Calculated properties

DFT (PBE) predicts that trigonal Pb3S2Se (P-3m1) (remark: without LO-TO splitting) has a highest-frequency Γ mode without LO–TO splitting of 223 cm-1.